Computed values

MgAg$_{2}$GeO$_{4}$ [I$\bar{4}$, no. 82] / HSE (remark: or more) / minimum same-k energy spacing from the lowest conduction band to the next near the conduction band minimum in HSE06: 3 eV
α-gallium(III) oxide / HSE (remark: or more) / minimum same-k energy spacing from the lowest conduction band to the next near the conduction band minimum in HSE06: 3 eV
ZnMg$_{3}$O$_{4}$ [Pm$\bar{3}$m, no. 221] / HSE (remark: or more) / minimum same-k energy spacing from the lowest conduction band to the next near the conduction band minimum in HSE06: 3 eV
HgMg$_{3}$O$_{4}$ [Pm$\bar{3}$m, no. 221] / HSE (remark: or more) / minimum same-k energy spacing from the lowest conduction band to the next near the conduction band minimum in HSE06: 3 eV
Ga$_{3}$InO$_{6}$ [Cm, no. 8] / HSE (remark: or more) / minimum same-k energy spacing from the lowest conduction band to the next near the conduction band minimum in HSE06: 3 eV
Mg$_{2}$Ge$_{3}$O$_{8}$ [C2/m, no. 12] / HSE (remark: or more) / minimum same-k energy spacing from the lowest conduction band to the next near the conduction band minimum in HSE06: 3 eV
cubic SrSnO3 [Pm-3m] / HSE (remark: or more) / minimum same-k energy spacing from the lowest conduction band to the next near the conduction band minimum in HSE06: 3 eV
NaCl-type strontium oxide / HSE (remark: or more) / minimum same-k energy spacing from the lowest conduction band to the next near the conduction band minimum in HSE06: 3 eV
Cd2ZnO3 [Imm2] / HSE (remark: or more) / minimum same-k energy spacing from the lowest conduction band to the next near the conduction band minimum in HSE06: 3 eV / minimum direct CB1–CB2 splitting near the CBM (HSE06, up to 5 eV): 5.00 eV
Mg2CdO3 [P-3m1] / HSE (remark: or more) / minimum same-k energy spacing from the lowest conduction band to the next near the conduction band minimum in HSE06: 3 eV
SnGeO4 [Cmmm] / HSE (remark: or more) / minimum same-k energy spacing from the lowest conduction band to the next near the conduction band minimum in HSE06: 3 eV
corundum-type indium(III) oxide [R$\bar{3}$c, no. 167] / HSE (remark: or more) / minimum same-k energy spacing from the lowest conduction band to the next near the conduction band minimum in HSE06: 3 eV
zinc oxide (ZnO) / HSE (remark: or more) / minimum same-k energy spacing from the lowest conduction band to the next near the conduction band minimum in HSE06: 3 eV